DFT results

When a surface Zr atom (bonded to 6 O, and to O of the adsorbate; 1.3 Å below the adsorbate-free surface's top heavy atom) beside the adsorbed product of the step O-Zr(C5H5)(NMe2)2* + H2O → O-Zr(C5H5)(NMe2)(OH)* + HNMe2 (earlier: ZrCp(NMe2)3 binds at O-H and loses NMe2 as HNMe2) on hydroxylated monoclinic ZrO2(-111), with 4.5 bridging OH per nm² (coverage 0.75 per nm²) is calculated with r2SCAN on r2SCAN+rVV10 geometries (remark: the product may have lower forms), the Bader charge of Zr (ground state) is 2.68 e and the Bader charge of Zr (with the core hole, counting its charge) is 2.73 e.